First-principles data

At the r2SCAN+rVV10 with HSE06 band edges level, S on N's site in h-BN (P63/mmc) (with the pure elements as reservoirs) (remark: not converged with the cell's size; not checked against measurements) shows a formation energy ΔEf with the Fermi level at the center of the bandgap of 4.79 eV and a favoured charge state with the Fermi energy at the middle of the band gap of 1 e.
At the rev-vdW-DF2 with HSE06 band edges level, the As interstitial (As(i)) in rutile GeO2 (Δμi = 0 for all elements, relative to the elemental phases) (remark: a lower state may be missing; the guest may have taken a host atom's site; an unsure finite-size correction; not checked against measurements) shows a formation energy ΔEf with the Fermi level at the center of the bandgap of 4.93 eV and a favoured charge state with the Fermi energy at the middle of the band gap of 5 e.
At the rev-vdW-DF2 with HSE06 band edges level, a Cl atom occupying an O lattice site (ClO) in Dy2O3 (Ia-3, No. 206) (Δμi = 0 for all elements, relative to the elemental phases) (remark: the guest's 4f shell is frozen; not checked against measurements) shows a formation energy ΔEf with the Fermi level at the center of the bandgap of 2.64 eV and a favoured charge state with the Fermi energy at the middle of the band gap of 1 e.
According to rev-vdW-DF2 with HSE06 band edges, the C interstitial (C(i)) in 2H-MoSe2 (Δμi = 0 for all elements, relative to the elemental phases) (remark: a lower state may be missing; not checked against measurements) has a formation energy ΔEf with the Fermi level at the center of the bandgap of 3.37 eV and a favoured charge state with the Fermi energy at the middle of the band gap of 0.00 e.